{"formula": "reaction H2* + Cl* → HCl* + H* on Al/Cu-terminated η2-CuAl(001) (axes b < c < a)", "xc": "r2SCAN+rVV10//rev-vdW-DF2", "remark": "not checked against measurements", "reaction energy (each species adsorbed separately) [eV]": 1.35}
{"formula": "gas-phase silylation MoCp2Cl2 + SiH4 → Mo(SiH3)CpCl2 + CpH", "xc": "transition-state theory with Eckart tunneling on PW6B95-D3(BJ)//ωB97X-D3(BJ)", "remark": "not checked against measurements; needs a change of spin, so may be far slower; another path, which needs no crossing of spins, may set the rate", "log10 of the rate constant in cm³ molecule⁻¹ s⁻¹ (100 °C, triplet path, high-pressure limit)": -40.4, "log10 of the rate constant in cm³ molecule⁻¹ s⁻¹ (200 °C, triplet path, high-pressure limit)": -34.6, "log10 of the rate constant in cm³ molecule⁻¹ s⁻¹ (300 °C, triplet path, high-pressure limit)": -30.7, "log10 of the rate constant in cm³ molecule⁻¹ s⁻¹ (400 °C, triplet path, high-pressure limit)": -28.0}
{"formula": "gaseous CoCp(CO)(OH2)⁻", "case": "doublet, in loosely held pieces, anion of: aqua(carbonyl)(cyclopentadienyl)cobalt", "xc": "ωB97X-D3(BJ)", "zero-point energy [eV]": 3.102}
{"formula": "CuI", "sg": "F4̄3m", "case": "under (111)[1̄1̄2] shear, all other stress components relaxed", "xc": "RPBE", "remark": "the same calculation in r2SCAN missed its lab check", "ideal shear strength (first peak of the true stress) [GPa]": 2.64}
{"formula": "C₂H₅ on (111)-oriented iridium with a preadsorbed MeCp density of 1.9 × 10¹⁴ cm⁻²", "case": "1.61 nm² of surface per periodic cell", "xc": "rev-vdW-DF2", "net Bader charge on the adsorbate [e]": -0.15, "work function change on adsorption [eV]": -0.10, "highest harmonic wavenumber of the adsorbate [cm-1]": 2959}
{"formula": "V_O near the HfO₂/Si(001) interface", "case": "6.5 Å into the amorphous HfO2 from interface 1, the upper (001) face of Si against HfO2, total charge 0, reaction: the O vacancy + H2 → 2 H on its cations", "xc": "RPBE", "remark": "one path at one site in one model; the H2 is bound to the site; not checked against measurements", "energy of the final state relative to the neutral site alone and H2 in the gas [eV]": -0.73}
{"formula": "solid Cr(C10H10)(CO)3 (C10H10 has SMILES CC1=Cc2ccccc2C1)", "case": "molecular P212121 phase with a 4-formula-unit primitive cell", "xc": "PBE0-D4//rev-vdW-DF2", "remark": "the same calculation in rev-vdW-DF2 missed its lab check on differences between like compounds", "static sublimation energy (no vibrations) [kJ/mol]": 111.0, "sublimation enthalpy at 298 K [kJ/mol]": 105.4, "D4 dispersion part of the static sublimation energy [kJ/mol]": 104.4}
{"formula": "GeSe₂ with an amorphous structure", "case": "reaction Ge-Se + H2S → Ge-SH + H-Se of one molecule with one Ge-Se bond, attack on the Ge of an GeSe2 unit at one 2.44 Å bond chosen for a low saddle point, leaving Se shared by 2 Ge with a bridging angle of 94°", "xc": "r2SCAN+rVV10", "remark": "barely checked against measurements; a learned potential made the glass; probably about 0.2 eV too low, to judge by coupled cluster on molecules; the attacked bond doesn't fully break", "transition-state energy (relative to the free gas and the empty glass) [eV]": 0.40, "activation barrier (from the molecule's lowest state beside the bond) [eV]": 0.52}
{"formula": "4H-SiC", "case": "(Mg_Si + V_Si) complex, on two quasi-cubic Si lattice sites, total spin moment 1 μB in the +1 charge state and 0 μB in the 0 charge state", "xc": "DD-r2SCAN", "remark": "the spin is unsure; may be a broken-symmetry spin state; the same atoms are lower as another defect; such values missed their lab check", "relaxation energy (charge +1, from the geometry of charge 0) [eV]": 0.35, "Huang Rhys factor (charge +1, from the geometry of charge 0)": 5.8, "effective phonon energy (charge +1, along the +1/0 configuration coordinate) [meV]": 52, "relaxation energy (charge 0, from the geometry of charge +1) [eV]": 0.44, "Huang Rhys factor (charge 0, from the geometry of charge +1)": 6.7, "effective phonon energy (charge 0, along the +1/0 configuration coordinate) [meV]": 59}
{"formula": "rearranged bare β-Si₃N₄(0001) after hydrogen adsorption to a coverage of 5.3 nm⁻²", "case": "simulation cell with a 1.50 nm² cross-section parallel to the surface", "xc": "HSE06//r2SCAN+rVV10", "remark": "a rebuilt layer, which a real surface needn't reach", "highest occupied level of the slab's upper half (relative to vacuum) [eV]": -6.10, "lowest unoccupied level of the slab's upper half (relative to vacuum) [eV]": -1.20}
{"formula": "SiH₃CH₃ adsorbate on RhSi(011) in the MnP structure type (axis setting b < a < c), Si-terminated and precovered with 12.6 Si atoms per nm²", "case": "1.58 nm² of surface per periodic cell", "xc": "RPBE//rev-vdW-DF2", "remark": "the same calculation in rev-vdW-DF2 missed its lab check on clean surfaces; the search may have missed a lower arrangement of the layer; it binds differently on the clean surface", "change in adsorption energy from the clean surface (positive if weaker) [eV]": 0.00}
{"formula": "amorphous In-Ga oxide (In:Ga = 1:2)", "case": "O atom (neighbours Ga at 2.09 Å (which has 5 O), In at 2.15 Å (5 O), In at 2.18 Å (6 O), In at 2.23 Å (6 O); 2.95 Å from the defect) at interstitial H (charge -1; as H on metal; nearest metals In at 1.9 Å, In at 2.0 Å, Ga at 3.2 Å, Ga at 3.2 Å and In at 3.5 Å)", "xc": "HSE06 on r2SCAN geometries", "remark": "such values missed their lab check; a learned potential made the glass; usually not the lowest form at this charge; includes a lasting rearrangement of the glass", "quadrupole coupling C_Q of ¹⁷O [MHz]": 2.54, "field-gradient asymmetry η": 0.86}